Simulation summary

ErZrRu$_2$ (P4/mmm, no. 123) by GGA-PBEsol (remark: 4f moments left out) -> magnetization M 0.00 μB/atom
Gd$_2$Ni (R-3m, no. 166) by r²SCAN -> atomic volume 26.6 Å³ per atom
Tl$_2$Ag$_2$SiS$_4$(001) surface (Ibam, no. 72) by r2SCAN+rVV10 -> VBM depth below vacuum (semi-local functional) 4.51 eV, electron affinity E$_{ea}$ calculated with a semilocal XC functional 2.71 eV
Pb$_3$LaO$_4$I (Cmcm, no. 63) by HSE06+D3 -> theoretical smallest direct gap 3.52 eV, calculated density 8.49 g cm⁻³, ΔE vs. competing phases 32 meV per atom
Ga$_2$Al$_3$Ge$_3$Te$_4$ (Pmn2$_1$, no. 31) by r2SCAN+rVV10 -> theoretical E$_{gap}$ 0.00 eV
Li$_2$NiSi$_3$ (P6$_3$/mmc, no. 194) by r²SCAN -> atomic volume 13.2 Å³ per atom
Tl5Se2Br (I4/mcm) by r2SCAN+rVV10 -> formation energy -0.57 eV per atom; vs experimental value: formation enthalpy -384.3 kJ/mol (298 K, EMF)
Cs$_2$Mg$_2$(SO$_4$)$_3$ (P3, no. 143) by r²SCAN -> calculated density 3.17 g cm⁻³, ΔE vs. competing phases 55 meV per atom, cohesive energy 4.54 eV per atom
Li$_7$Mg$_2$Ga$_7$O$_{16}$ (P2/m, no. 10) by GGA-PBEsol -> ionisation energy of a hydrogen-like donor 28.88 meV, a$_B$* of a hydrogen-like donor 15.6 Å, static relative permittivity ε$_r$ screening a point charge 15.8
Li$_3$YSb$_2$ (P-3m1, no. 164) by r²SCAN -> calculated density 4.58 g cm⁻³, cohesive energy 3.30 eV per atom
TiN on 1.8 nm HfO2 and 0.5 nm SiO2, cap plane with 1 Al, oxygen plane with 3 N, contact plane with 4 W by GGA-PBE -> work of separation W$_{sep}$ 6.20 J/m^2
BiCuTe$_2$ (P-3m1, no. 164) by r2SCAN+rVV10 -> formation energy -0.15 eV per atom; vs experimental value: BiCuTe2 (phase not stated): formation enthalpy -61.3 kJ/mol (298 K, EMF)
Ti4Re2Hg (P4/nmm) by r2SCAN+rVV10 -> formation energy -0.29 eV per atom
ordered Cs$_{0.4}$Rb$_{0.6}$ScO$_2$ (C2/m, no. 12) by r2SCAN+rVV10 -> atomic volume 15.1 Å³ per atom
Bi$_2$MoO$_6$ (Aea2, no. 41) by r²SCAN -> formation energy -1.74 eV per atom
AcGaSi (P213) by r²SCAN -> calculated density 7.05 g cm⁻³, cohesive energy 4.26 eV per atom, DOS at E$_F$ 0.129 per eV per atom